Calculated properties

interstitial H near the interface between nitrided SiO2 and the (11-20) face of 4H-SiC, 3.7 Å into the 4H-SiC from interface 1, bonded to 1 C + 1 Si at charge +1, bonded to 3 Si at charge -1 by r2SCAN (remark: one site in one model; a metastable level in HSE06; the same calculation in HSE06 missed its lab check) → transition level above valence band of 4H-SiC (+1/0) 1.98 eV, transition level above valence band of 4H-SiC (0/-1) 0.92 eV